| Compound | Space group | Case | measured | Theory | Result |
|---|---|---|---|---|---|
| beta-InSe | P63/mmc | - | a = 4, c = 16.62 Å (β, exfoliated flakes, X-ray diffraction) | PBE+D3(BJ) | a-axis length 4.033 Å; c 16.77 Å |
| Sn2S3Se | R-3m | - | - | PBEsol | a-axis length 7.469 Å; c 17.86 Å; D_calc 4.763 g/cm³; average nearest-neighbor distance 2.597 Å; average distance between Se and its 3 nearest neighbours 2.696 Å |
| trigonal SnSi2Ge3 | P3m1 | - | - | r2SCAN | a-axis length 4.052 Å; c 9.973 Å |
| rhombohedral ordered Sn0.25Ge0.125Si0.625 | R3m | aluminum replacing silicon (Al_Si) (next to 4 Si), 1 in every 20 substituted | - | r2SCAN | a-axis length 4.072 Å; c 40.12 Å; average bond length at the dopant site (4 nearest neighbors) 2.464 Å; relative change in volume per atom 0.613 % |
| tetragonal SnTaBa2O6 | P4/mmm | - | - | PBE | a-axis length 4.188 Å; c 8.559 Å |
| fcc Ir | - | substitutional iron atom (Fe_Ir), 1 in every 27 substituted | - | PBE | a-axis length 3.863 Å; average bond length at the dopant site (12 nearest neighbors) 2.711 Å; relative change in volume per atom -0.664 % |
| 2H-LaBr2 | - | titanium replacing lanthanum (Ti_La), 1 in every 8 substituted | - | PBE+D3(BJ) | a-axis length 3.999 Å; c 13.70 Å; average bond length at the dopant site (6 nearest neighbors) 2.754 Å; relative change in volume per atom -3.512 % |
| 2H-CuInO2 | P63/mmc | Cd substituting for In, 1 in 8 | - | PBEsol | a-axis length 3.317 Å; c 11.56 Å; average bond length at the dopant site (6 nearest neighbors) 2.284 Å; relative change in volume per atom 0.602 % |